[r2SCAN molecular dynamics] GaP in F-43m, recoiling Ga atom, bonded to 4 P, 144-atom cell at 0 K, kicked along [-1 -0.72 0.65], 11° from pointing at a bonded neighbour, on a line that passes 0.5 Å from the P atom 2.3 Å ahead (remark: not checked against measurements; from the kinematics of one head-on collision with a free atom): threshold Xe ion energy for any lasting displacement damage = 18.1 eV, minimum incident electron energy to transfer the threshold displacement energy (any surviving defect) = 380 keV
[r2SCAN molecular dynamics] antimony(III) telluride, struck Sb lattice atom, tetradymite, 6 Te neighbours, 140 atoms, 0 K, r2SCAN+rVV10 lattice, kick direction [-0.38 -0.62 1 0.15], 31° off the nearest bond, impact parameter 1.5 Å at the Te atom 2.6 Å downstream (remark: not checked against measurements; from the kinematics of one head-on collision with a free atom): threshold Xe ion energy for any lasting displacement damage = 7.25 eV, minimum incident electron energy to transfer the threshold displacement energy (any surviving defect) = 309 keV
[r2SCAN molecular dynamics] boron nitride, struck B lattice atom, hexagonal BN structure, bonded to 3 N, 192-atom cell at 0 K, at r2SCAN+rVV10's lattice, kicked about 3° off [-1010], 3° from pointing at a bonded neighbour, on a line that passes 0.1 Å from the N atom 1.4 Å ahead (remark: not checked against measurements; from the kinematics of one head-on collision with a free atom): threshold Xe ion energy for any lasting displacement damage = 133 eV, minimum incident electron energy to transfer the threshold displacement energy (any surviving defect) = 159 keV